Formula, Space group, System, Theory, Remark, Result
Ag3Cu4, R3, -, r2SCAN, -, lattice constant a 7.156 Å; lattice constant c 6.652 Å
Cu1 La3, "Pnma, #62", "substitutional cobalt impurity at the copper site (Co_Cu), doped with 25% cobalt", r2SCAN, -, lattice constant a 7.146 Å; lattice constant b 10.30 Å; lattice constant c 6.753 Å; mean distance from the doped site to its 6 nearest neighbours 2.837 Å; change in volume per atom -1.352 %
AuAg4In, Cmmm, -, r2SCAN, -, lattice constant a 4.115 Å; lattice constant b 12.68 Å; lattice constant c 4.144 Å; density 11.42 g/cm³; mean distance to the nearest neighbour 2.905 Å; shortest distance between two atoms 2.885 Å
As6 Ga8 P1 Sb1, "Cm, #8", "substitutional germanium impurity at the arsenic site (Ge_As) (site 4 of 6), doped with 8.33% germanium", r2SCAN, -, lattice constant a 26.53 Å; lattice constant b 3.997 Å; lattice constant c 7.013 Å; mean distance from the doped site to its 4 nearest neighbours 2.425 Å; change in volume per atom 0.000 %
O6 Ta2 V1, "C2/m, #12", "substitutional chlorine impurity at the oxygen site (Cl_O) (next to 1 Ta), 1/24 substitution", HSE06, -, lattice constant a 9.997 Å; lattice constant b 3.761 Å; lattice constant c 6.862 Å; mean distance from the doped site to its nearest neighbour 2.438 Å; change in volume per atom 2.446 %
Bi1 La6 Sb3 Te2, "P-1, #2", "substitutional barium impurity at the lanthanum site (Ba_La) (next to 1 Bi, 3 Sb and 2 Te), 1/18 substitution", r2SCAN, -, lattice constant a 4.656 Å; lattice constant b 9.316 Å; lattice constant c 10.42 Å; mean distance from the doped site to its 6 nearest neighbours 3.400 Å; change in volume per atom 1.338 %
Bi1 Cl6 Cs1 Pb1, "P312, #149", -, r2SCAN, -, lattice constant a 7.371 Å; lattice constant c 7.543 Å
B6 Co21 Ga2, "Fm-3m, #225", -, PBEsol, -, lattice constant a 10.32 Å
Cl6 Hg1 K2 Pb1, "R3, #146", -, r2SCAN, -, lattice constant a 7.533 Å; lattice constant c 18.78 Å
In3 Ir2 Mg3 Rh1, "P-62m, #189", -, r2SCAN, -, lattice constant a 7.657 Å; lattice constant c 3.142 Å; density 9.417 g/cm³; mean distance to the nearest neighbour 2.762 Å; shortest distance between two atoms 2.705 Å
Ag12 Ga3 Sn1, "P4/mmm, #123", "substitutional lead impurity at the gallium site (Pb_Ga) (site 2 of 2), 1/6 substitution", r2SCAN, "doubtful: the k-mesh, or the interpolation on it, may be too coarse", lattice constant a 4.321 Å; lattice constant c 15.30 Å; mean distance from the doped site to its 12 nearest neighbours 3.019 Å
Se3 Ta1, "P2_1/m, #11", "substitutional platinum impurity at the tantalum site (Pt_Ta) (site 2 of 2), 1/8 substitution", r²SCAN+rVV10, -, lattice constant a 9.889 Å; lattice constant b 3.497 Å; lattice constant c 10.54 Å; change in volume per atom 0.331 %
Al1 Fe2 Ga1 Ir4, "P4/mmm, #123", -, PBEsol, -, lattice constant a 4.228 Å; lattice constant c 5.981 Å
beta-GaSe, "P6_3/mmc, #194", "substitutional platinum impurity at the selenium site (Pt_Se), 1/16 substitution", r²SCAN+D3(BJ), -, lattice constant a 3.743 Å; lattice constant c 15.79 Å; mean distance from the doped site to its 3 nearest neighbours 2.430 Å; change in volume per atom -2.547 %
B2 Mo3, "P4/mbm, #127", "substitutional lithium impurity at the molybdenum site (Li_Mo) (12-fold site), 1/18 substitution", r2SCAN, -, lattice constant a 5.982 Å; lattice constant c 3.146 Å; mean distance from the doped site to its 12 nearest neighbours 2.594 Å; change in volume per atom -1.313 %
Ge1 S4 Se6 Sn4, "P1, #1", "substitutional antimony impurity at the tin site (Sb_Sn) (site 4 of 4), 1/8 substitution", r²SCAN+D3(BJ), -, lattice constant a 3.723 Å; lattice constant b 8.876 Å; lattice constant c 11.58 Å; mean distance from the doped site to its 6 nearest neighbours 2.693 Å; change in volume per atom 0.099 %
wurtzite MgSe, -, "substitutional rhenium impurity at the magnesium site (Re_Mg), 1/36 substitution", r2SCAN, "doubtful: the run may have ended in a false, metastable or unconverged electronic or spin state", lattice constant a 4.223 Å; lattice constant c 6.793 Å; mean distance from the doped site to its 4 nearest neighbours 2.488 Å; change in volume per atom -0.285 %
LaIr2SnGe, P4/nmm, "Al substituting for Ge, 1 in 8", r2SCAN, -, lattice constant a 4.419 Å; lattice constant c 10.48 Å; mean distance from the doped site to its 4 nearest neighbours 2.532 Å; change in volume per atom -0.021 %
Hf2 N8 Ti5 Zr1, "R3m, #160", "substitutional chromium impurity at the titanium site (Cr_Ti) (site 4 of 5), doped with 20% chromium", PBEsol, -, lattice constant a 3.069 Å; lattice constant c 59.01 Å; mean distance from the doped site to its 6 nearest neighbours 2.076 Å; change in volume per atom -1.221 %
Al1 Au2, -, "(110)-oriented film, ≈8-Å-thick layer", PBEsol, -, lattice constant a 4.249 Å; lattice constant b 6.009 Å; mean distance to the nearest neighbour 2.565 Å; height between the outermost atoms 6.399 Å
Ce1 In5 Rh1, "P4/mmm, #123", "substitutional ruthenium impurity at the rhodium site (Ru_Rh), 1/4 substitution", PBEsol, -, lattice constant a 4.629 Å; lattice constant c 7.436 Å; mean distance from the doped site to its 8 nearest neighbours 2.734 Å; change in volume per atom 0.040 %
Ga4 S3 Se1, "P-6m2, #187", -, r²SCAN+D3(BJ), -, lattice constant a 3.623 Å; lattice constant c 31.38 Å
HfZrGe2As2, P4mm, "Sb substituting for As (5-fold site), 1 in 8", r2SCAN, -, lattice constant a 3.690 Å; lattice constant c 8.372 Å; mean distance from the doped site to its 5 nearest neighbours 2.888 Å; change in volume per atom 1.625 %
Sc3ZrSn2, P-4m2, -, r2SCAN, -, lattice constant a 4.262 Å; lattice constant c 7.844 Å
Sc6IrSb2, P31m, -, r2SCAN, -, lattice constant a 7.677 Å; lattice constant c 3.942 Å
IrAl3, P63/mmc, "Li substituting for Ir, 25% Li", r2SCAN, -, lattice constant a 4.285 Å; lattice constant c 7.775 Å; mean distance from the doped site to its 11 nearest neighbours 2.677 Å; change in volume per atom 1.063 %
HfTi3Ge2Si6, C2, "As substituting for Ge (10-fold site), 1 in 6", r2SCAN, -, lattice constant a 4.912 Å; lattice constant b 8.434 Å; lattice constant c 8.660 Å; mean distance from the doped site to its 10 nearest neighbours 2.742 Å; change in volume per atom -0.085 %
wurtzite ZnS, -, "substitutional antimony impurity at the zinc site (Sb_Zn), doped with 5.56% antimony", PBEsol, -, lattice constant a 3.799 Å; lattice constant c 6.325 Å; mean distance from the doped site to its 4 nearest neighbours 2.689 Å; change in volume per atom 2.684 %
Al2 N6 Nb1 W3, "R3, #146", -, r2SCAN, -, lattice constant a 5.226 Å; lattice constant c 17.54 Å
Se1 Sn1 Te1, -, "substitutional indium impurity at the tin site (In_Sn) in a sheet, 1/8 substitution", r²SCAN+rVV10, -, lattice constant a 3.941 Å; height between the outermost atoms 10.13 Å; mean distance from the doped site to its 6 nearest neighbours 2.866 Å; change in area per atom -1.107 %
Cs3 F7 Mn1, "P4/mbm, #127", "substitutional strontium impurity at the cesium site (Sr_Cs) (10-fold site), 1/12 substitution", r2SCAN, -, lattice constant a 8.321 Å; lattice constant c 6.122 Å; mean distance from the doped site to its 10 nearest neighbours 2.741 Å; change in volume per atom -2.194 %
chalcopyrite MgSiP2, "I-42d, #122", "substitutional indium impurity at the magnesium site (In_Mg), 1/10 substitution", r2SCAN, -, lattice constant a 5.707 Å; lattice constant c 10.25 Å; mean distance from the doped site to its 4 nearest neighbours 2.575 Å; change in volume per atom 0.047 %